With r²SCAN, we obtain for Rh2FeSn (I4/mmm) a calculated density of 10.57 g/cm^3, an energy relative to the most stable decomposition products of -22 meV atom⁻¹, an atomisation energy per atom of 5.09 eV per atom and a DOS at the Fermi level of 0.26 per eV per atom.

With r²SCAN, we obtain for CaNi2O3(O2) (Pmmn) a calculated density of 3.87 g/cm^3, an energy relative to the most stable decomposition products of 161 meV atom⁻¹ and an atomisation energy per atom of 4.59 eV per atom.

Calculations on A15 Cr3Si (spin-unpolarized) with r²SCAN yield a calculated density of 6.80 g/cm^3, an atomisation energy per atom of 3.94 eV per atom and a DOS at the Fermi level of 0.643 per eV per atom. As measured, Cr3Si (Pm-3n) has a density of 6.4 g/cm³.

Calculations on CuPS (Pnma, no. 62) with r²SCAN yield a calculated density of 4.05 g/cm^3, an energy relative to the most stable decomposition products of 3 meV atom⁻¹, an atomisation energy per atom of 3.71 eV per atom and a DOS at the Fermi level of 0.04 per eV per atom.

With r²SCAN, we obtain for BiGa15Te8Se32 (I-4) a calculated density of 5.21 g/cm^3, an energy relative to the most stable decomposition products of 19 meV atom⁻¹ and an atomisation energy per atom of 3.05 eV per atom.

With r²SCAN+U, we obtain for MoCeO4 (C2/c, no. 15) a calculated density of 6.59 g/cm^3 and an energy relative to the most stable decomposition products of 59 meV atom⁻¹.

Calculations on ordered Hf0.125Zr0.875N (Fm-3m, no. 225) with r²SCAN yield a calculated density of 8.04 g/cm^3, an energy relative to the most stable decomposition products of 25 meV atom⁻¹, an atomisation energy per atom of 7.21 eV per atom and a DOS at the Fermi level of 0.31 per eV per atom.

With r²SCAN+rVV10, we obtain for pyrite-type MgTe2 a calculated density of 5.31 g/cm^3, an energy relative to the most stable decomposition products of -27 meV atom⁻¹ and an atomisation energy per atom of 2.97 eV per atom.

With r²SCAN+rVV10, we obtain for Nb54C (P4/mmm, no. 123) (spin-unpolarized) a calculated density of 8.57 g/cm^3, an atomisation energy per atom of 6.81 eV per atom and a DOS at the Fermi level of 1.356 per eV per atom.

Calculations on SnCdSbP (I2_12_12_1, no. 24) with r²SCAN+rVV10 yield a calculated density of 5.40 g/cm^3 and an atomisation energy per atom of 2.83 eV per atom.

With r²SCAN0, we obtain for VCa17Ba9O27 (P3m1, no. 156) a calculated density of 4.71 g/cm^3 and an energy relative to the most stable decomposition products of 97 meV atom⁻¹.

With r²SCAN, we obtain for Rh8Ni22Co2La32C (Fmm2, no. 42) (spin-unpolarized) a calculated density of 7.53 g/cm^3, an atomisation energy per atom of 4.81 eV per atom and a DOS at the Fermi level of 0.674 per eV per atom.